crystal & space group & case & experimental value & theory & remark & result \\
\hline
FeS & - & free-standing 2D crystal, +1.5% uniaxial strain in its plane, at right angles to a shortest lattice vector, other dimensions held & - & SevenNet-l3i5 (machine-learned potential) & - & strain energy 2.355 meV/atom; σ$_{2D}$ (uniaxial, tensile positive) 1.586 N/m \\
ordered Si$_{0.5}$Ge$_{0.5}$ & #119 & - & - & GFN1-xTB (tight binding) & - & mean atomic volume 17.9 A^3/atom \\
ordered CdS$_{0.5}$Se$_{0.5}$ & #123 & started as P4/mmm & - & revPBE & doubtful & electronic DOS in a window of about ±0.2 eV centered on the Fermi energy 0.084 states/eV per atom \\
HfGeO$_4$ & #31 & - & - & GGA-PBEsol & - & conduction-band effective mass 0.36 m_0 \\
MnFeNi6 & P4/mmm & +3.6% uniaxial strain along [001] & - & GGA-PBEsol & - & net magnetic moment μ 1.24 μ_B/atom \\
Zintl phase NaTl & - & - & - & LDA & - & electronic DOS in a window of about ±0.2 eV centered on the Fermi energy 0.287 states/eV per atom; avg. Fermi velocity v$_F$ 7.404 10⁵ m/s \\
Pt$_3$CoSi$_4$ & #11 & +2% biaxial strain in the (010) plane & - & LDA & - & calculated band gap 0.00 eV \\
orthorhombic MgGeN$_2$ & #33 & -1.5% biaxial strain in the (001) plane & - & GGA-PBEsol & - & average in-plane stress (σ$_{xx}$ + σ$_{yy}$)/2 (tensile > 0) -5.337 GPa \\
TaP$_4$ & #123 & - & - & MACE-MPA-0 (machine-learned potential) & - & B$_0$ 123 GPa \\
CdHg$_4$S$_4$Te & #160 & - & - & MACE-MPA-0 (machine-learned potential) & - & mean atomic volume 28.8 A^3/atom \\
ZrSi$_2$O$_6$ & #21 & -1.2% biaxial strain in the (001) plane & - & LDA & - & conduction-band effective mass 0.57 m_0 \\
beta-quartz GeO$_2$ & #180 & - & GeO2 (rutile, P42/mnm): optical gap 5.35 eV (direct-allowed transition) & r²SCAN & - & calculated band gap 4.03 eV \\